First-principles data

LiPd₂Cu₉ (P-3m1, No. 164) | hybrid DFT (HSE06) | polycrystalline longitudinal elastic wave velocity vl 4.439 km s⁻¹ | polycrystalline shear wave velocity 2.151 km s⁻¹ | Debye temperature from elastic constants 308.7 K
CoNiHg₂ (P4/mmm, No. 123) | DFT (PBEsol) | atomic volume 14.7 A^3/atom
ZnS (P3m1), +0.8% biaxial strain in the (0001) plane | evGW@r²SCAN | calculated smallest valence-to-conduction band gap at the same k-point 3.896 eV; vs measured: unstrained ZnS (β, F-43m): band gap 3.54 eV (300 K)
La₂SbTe (R3m, No. 160) | DFT (r2SCAN) | ρph(300 K) in the ab plane 55.72 uOhm cm | c-axis electron-phonon resistivity at 300 K 120.5 uOhm cm | λep 0.374 | electron mean free path λ (300 K) 4.042 nm
Na₃In₃SeS₅ (P31m, No. 157), at 0.5 GPa | hybrid DFT (HSE06) | ΔV/V0 -0.995 %
HfNb₃ (P4/mmm, No. 123) | DFT (PBEsol) | wavenumber of the lowest-lying optical phonon at the Brillouin zone centre (negative if imaginary) 73.56 cm^-1
Ba₂SrSb₂ (P-3m1, No. 164) | DFT (PBEsol) | calculated band-gap energy 0.19 eV
Ta₃Mo (Cmcm, No. 63) | hybrid DFT (HSE06) (remark: doubtful: it includes the strain energy of another functional's geometry) | formation energy -0.09 eV/atom
MgCd₃In₂Bi₂ (Fmmm, No. 69) | SevenNet-0 (machine-learned potential) (remark: doubtful: it relaxed to a cell whose proportions differ from the given one's by over 8%) | highest zone-center phonon frequency of the computed cell 134.8 cm^-1
Zr4CoPd (P4/mmm) | r²SCAN+rVV10 | atomic volume 19.2 A^3/atom
Be₃MgSeTe₃ (R3m, No. 160) | DFT (PBEsol) | K0 54 GPa
Mo₂Ru₃Ni (P3m1, No. 156), +1.5% shear strain between [11-20] and [1-100] | DFT (r2SCAN) | mean NN distance 2.626 Å | shortest Ru–neighbor distance in the first coordination shell 2.567 Å | longest Ru–neighbour distance in the first coordination sphere 2.743 Å
SrPd₂As₂ (I4/mmm, No. 139) | DFT (PBEsol) | atomic volume 19.4 A^3/atom
Mo₄ZnGeC₂ (P-6m2, No. 187) | hybrid DFT (HSE06) | calculated band-gap energy 0.00 eV
Pd₉Mg₂Zn (P-3m1, No. 164) | PET-MAD-S 1.6 (machine-learned potential) | polycrystalline shear wave velocity 1.950 km s⁻¹ | Debye temperature from elastic constants 265.9 K
Sr₂SeH₂ (I4/mmm, No. 139) | DFT (LDA) | atomic volume 18.8 A^3/atom